First-principles data

| Crystal | Symmetry | System | Functional | Mean distance to the closest neighbouring atom [Å] | Minimum distance from Ti to its nearest neighbors [Å] | Longest center-to-vertex distance in the Ti coordination polyhedron [Å] |
|---|---|---|---|---|---|---|
| Ti3Ru5RhAl3 | P4mm | +4.5% strain along the [100] axis, no transverse cell relaxation | DFT (PBE) | 2.647 | 2.622 | 3.196 |